Within r2SCAN+rVV10, NbI₃Br (P2₁/c) is found to have a magnetic moment per atom of 0.00 μB/atom.
AlGdSr₂O₅ (Ima2) was studied in r2SCAN, where its magnetic moment per atom equals 0.00 μB/atom.
Within r2SCAN, Ni₅Ca₃Si (P3̄m1) is found to have a magnetic moment per atom of 0.00 μB/atom.
Within r2SCAN+rVV10, K2TiO3 (Cmcm) is found to have a magnetic moment per atom of 0.00 μB/atom.
KSiF₅ (P4₂/mmc) was studied in PBE, where its magnetic moment per atom equals 0.00 μB/atom.
Within r2SCAN, DyAu2Si (Pnma) (remark: 4f moments left out) is found to have a magnetic moment per atom of 0.00 μB/atom.
Fe₂Na₂OS₂ (I4/mmm) was studied in r2SCAN+rVV10, where its magnetic moment per atom equals 0.00 μB/atom.
Within PBE, cubic GeS (Fm3̄m) is found to have a magnetic moment per atom of 0.00 μB/atom.
Ga₃OsGd (Pm3̄m) was studied in r2SCAN, where its magnetic moment per atom equals 0.45 μB/atom.
C₂H₂NI (C2/m) was studied in r2SCAN+D4, where its magnetic moment per atom equals 0.00 μB/atom.
CrSi₂B₂ (Pnnm) was studied in PBE, where its magnetic moment per atom equals 0.00 μB/atom.
Within r2SCAN, Sn₄PdSr₅ (P1̄) is found to have a magnetic moment per atom of 0.00 μB/atom.